First-principles data

Calculations on an O atom (bonded to 3 In; 1.93 Å from the defect) at interstitial H (charge -1; as a hydroxyl; nearest metals Ga at 2.3 Å, In at 2.8 Å, In at 2.9 Å, In at 3.2 Å and In at 3.3 Å) in a-InGaZnO4 with HSE06 on r2SCAN geometries (remark: such values missed their lab check; a learned potential made the glass; it may ionize in a larger cell; metals trap two of the electrons, and in HSE06 such forms are almost never as stable as charge +1) yield a NQCC C_Q for ¹⁷O of 4.27 MHz.